When electrons in Sr2GaNbO6 [I4/m] is calculated with HSE06 with spin–orbit coupling, the Seebeck coefficient S at T = 900 K and doping concentration 1e+18 cm⁻³ is -832 μV K⁻¹, the Seebeck coefficient S at T = 900 K and doping concentration 1e+19 cm⁻³ is -634 μV K⁻¹, the Seebeck coefficient S at T = 900 K and doping concentration 1e+20 cm⁻³ is -436 μV K⁻¹ and the Seebeck coefficient S at T = 900 K and doping concentration 1e+21 cm⁻³ is -242 μV K⁻¹.